First-principles data

## N on O's site in amorphous In-Ga-Zn oxide (In:Ga:Zn = 3:1:1), at an O site originally bonded to In at 2.12 Å, In at 2.24 Å, In at 2.34 Å, In at 2.37 Å, Fermi level at the conduction band minimum, against ½N2 and ½O2
HISS results
remark: a learned potential made the glass; not checked against measurements, and a related check on crystals missed; a single hole may be bound too weakly; one site in one model
ΔEf (charge 0): 4.94 eV

## AlH on Al/Rh-terminated RhAl(110)
RPBE//rev-vdW-DF2 results
remark: the same calculation in rev-vdW-DF2 missed its lab check
reaction energy for formation from Al(s) and H₂(g): -0.85 eV

## fluorine interstitial defect in a-Ga-Zn-O, Ga/Zn = 5/1, at a site where it rests at charge -1 as a fluoride ion, with F bonded to Ga at 1.87 Å, Fermi level at the conduction band minimum, against ½F2
DFT (r2SCAN) results
remark: a learned potential made the glass; not checked against measurements; one site in one model
ΔEf (charge -1): -3.50 eV

## O_i in a-In-Ga-Zn-O (In:Ga:Zn = 1:1:4), at a site where it rests at charge 0 as a peroxide ion, with O bonded to Zn at 2.03 Å, Zn at 2.10 Å, Zn at 2.11 Å, and O bonded to Zn at 1.96 Å, In at 2.26 Å, Fermi level at the conduction band minimum, against ½O2
hybrid DFT (HSE06) results
remark: a learned potential made the glass; not checked against measurements, and a related check on crystals missed; one site in one model
ΔEf (charge 0): 0.69 eV
ΔEf (charge -2): -0.76 eV

## Ru(C₆H₆)* on Al-terminated RuAl(100)
optB88-vdW//rev-vdW-DF2 results
remark: the same calculation in rev-vdW-DF2 missed its lab check
formation energy (reference species: Ru(s), CH₄(g), H₂(g)): 5.49 eV

## interstitial Cl in amorphous InGaZnO4 of low density (4.75 g/cm³), at a site where it rests at charge -1 as a chloride ion, with Cl bonded to Zn at 2.39 Å, In at 2.54 Å, Fermi level at the conduction band minimum, against ½Cl2
HSE06 (relaxed in HSE06) results
remark: a learned potential made the glass; not checked against measurements; one site in one model; includes a lasting rearrangement of the glass
ΔEf (charge -1): -2.52 eV

## CHC adsorbed on Ru/Si-terminated CsCl-type RuSi(110)
rev-vdW-DF2 results
remark: this method missed its lab check
formation energy (reference species: CH₄(g), H₂(g)): 3.24 eV

## substitutional N at the O site in amorphous In₂O₃, O site initially coordinated by four In (2.06, 2.08, 2.19, 2.24 Å), Fermi level at the CBM, chemical potentials from ½N₂ and ½O₂
HISS results
remark: a learned potential made the glass; not checked against measurements, and a related check on crystals missed; a single hole may be bound too weakly; one site in one model
ΔEf (charge 0): 5.37 eV